Calculated properties

crystal; case; method; charge-state transition level (+2/+1) referenced to the VBM [eV]; charge-state transition level (+2/+1) under the CBM [eV]; charge-state transition level (+1/0) referenced to the VBM [eV]; charge-state transition level (+1/0) under the CBM [eV]
cubic BAs; Cl substitutional on As (Cl_As); DFT-HSE06; 0.43; 1.39; 0.77; 1.05